Calculations on VMoO5 in P4/n with rev-vdW-DF2 yield a magnetization M of 0.10 μB/atom. Calculations on cubic Li5BiO in F-43m with MACE-MPA-0 (machine-learned potential) yield a formation enthalpy of -0.87 eV atom⁻¹. Calculations on cubic Ti4PdPt3Si4 in P-43m with DFT-PBEsol yield a bulk modulus of 175 GPa. When Na3Sb (hexagonal, P63/mmc) is measured, the band gap is 1.1 eV (n-type photocathode). Calculations on hexagonal sodium antimonide (Na3Sb) in P6_3/mmc (same cell size and shape as Na3As) with DFT-PBEsol yield a calculated minimum direct band gap of 0.819 eV.